DFT results

We ran optB86b-vdW on r2SCAN geometries on nickel in an interstitial position in Nb4N3 in I4/mmm, No. 139 (remark: not checked against measurements) and found that its E_sol(Ni) vs. bulk Ni is 1.85 eV.
When a Cl atom (bonded to Al of the surface) of reacted NbCl5 (split into Cl4Nb (on Al and O) and Cl (on Al)) on bare α-Al2O3(0001) (coverage 0.73 per nm²) is calculated with HSE06 ΔSCF on r2SCAN+rVV10 geometries (remark: not checked against measurements; other products may be lower), the Cl 2p3/2 binding energy shift with respect to the mean Cl bonded to Nb in the free NbCl5 molecule (5 atoms) is -2.94 eV.
We ran DFT-HSE06 on O on C's site next to S on C's site in C in Fd-3m (charge +1, spin 1/2, about Cs symmetry, nucleus: C with 4 C at 1.53 to 1.55 Å, 2.33 Å from the atom with the most spin, mean of 2 alike) and found that its smallest-magnitude principal component of the carbon-13 HFC tensor is 39.2 MHz, its principal ¹³C hyperfine coupling constant of intermediate magnitude is 39.5 MHz, its largest-magnitude principal value of the ¹³C hyperfine tensor is 53.5 MHz and its core contribution to A_iso(¹³C) is -3.91 MHz.
We ran r2SCAN-D4//ωB97X-D3(BJ) on the gas-phase ligand exchange Pt(acac)2 + Al(CH3)2Cl → Pt(acac)Cl + Al(acac)(CH3)2 (acac: acetylacetonate) (remark: not checked against measurements) and found that its enthalpy of the singlet transition state for step 2 of 2 relative to the separated reactants at 298 K is -80.9 kJ/mol.